Calculated properties

Task: estimate the DFT (PBEsol) result for CuIn5Se8 [F-43m].
Answer: volume 25.1 Å³/atom